Computed values

crystal  symmetry  method  remark  phonon cutoff frequency ν_max, excluding LO–TO splitting [cm^-1]  phonon zero-point energy [eV per atom]  molar vibrational entropy at 298 K (per mole of formula units) [J/(mol K)]
W2N  R-3m  rev-vdW-DF2  -  602  0.050  77.4
monoclinic MoOF₄  P2₁/c, monoclinic  rev-vdW-DF2  has imaginary modes  1042  0.061  159.6
Co23B6  Fm-3m  rev-vdW-DF2  a lower electronic state may exist  576  0.051  671.3
hexagonal Pd₂Si  P-62m, hexagonal  rev-vdW-DF2  -  402  0.034  101.3
cubic Sc₄C₃  I-43d, cubic  rev-vdW-DF2  -  636  0.062  130.3
cubic RhH  Fm-3m, cubic  rev-vdW-DF2  -  592  0.050  48.8
monoclinic Co₂Al₉  P2₁/c, monoclinic  rev-vdW-DF2  -  432  0.045  270.3
tetragonal Ru₂Al₃  I4/mmm, tetragonal  rev-vdW-DF2  -  411  0.046  119.9
fluorite-type PtAl2  Fm-3m  rev-vdW-DF2  -  307  0.038  87.4
Magnéli phase V₅O₉  -  rev-vdW-DF2  open d shells are described poorly without a U  637  0.066  238.8
Ta5N6  P63/mcm  rev-vdW-DF2  -  672  0.070  213.4
Magnéli phase Ti₅O₉  -  rev-vdW-DF2  its phonons are doubtful; open d shells are described poorly without a U  621  0.065  251.3
Pt2Al  Pnma  rev-vdW-DF2  -  336  0.030  108.8
WOCl4  I4  rev-vdW-DF2  has imaginary modes  977  0.043  191.6
pyrite PtP₂  -  rev-vdW-DF2  -  501  0.054  65.3
hexagonal Rh₅B₄  P6₃/mmc, hexagonal  rev-vdW-DF2  has imaginary modes  641  0.056  212.5
α-AlH₃  -  rev-vdW-DF2  -  1990  0.167  30.0
TiCl4  P21/c  rev-vdW-DF2  has imaginary modes  497  0.034  202.6
γ-ZrH  -  rev-vdW-DF2  -  1330  0.128  37.2
VCl2  C2/m  rev-vdW-DF2  open d shells are described poorly without a U  316  0.037  89.3
C15 ScAl₂  -  rev-vdW-DF2  -  461  0.042  76.7
orthorhombic Ru₂P  Pnma, orthorhombic  rev-vdW-DF2  has imaginary modes  447  0.042  84.3
B2 ScZn  Pm-3m, cubic  rev-vdW-DF2  -  242  0.028  71.3
hexagonal Pt₂B  P6₃/mmc, hexagonal  rev-vdW-DF2  -  545  0.041  102.1
cubic TiF₂  Fm-3m, cubic  rev-vdW-DF2  open d shells are described poorly without a U  422  0.051  63.3
IrBr3  C2/m  rev-vdW-DF2  has imaginary modes  225  0.027  152.2
triclinic RuP₃  P-1, triclinic  rev-vdW-DF2  -  512  0.058  76.2
V3Al  Pm-3n  rev-vdW-DF2  has imaginary modes  351  0.035  129.1
monoclinic VCl₄  P2₁/c, monoclinic  rev-vdW-DF2  open d shells are described poorly without a U  487  0.033  204.9
CoP3  Im-3  rev-vdW-DF2  -  466  0.060  71.0
tetragonal V₃B₂  P4/mbm, tetragonal  rev-vdW-DF2  -  762  0.077  69.6
β-PdCl₂  -  rev-vdW-DF2  has imaginary modes  321  0.035  96.7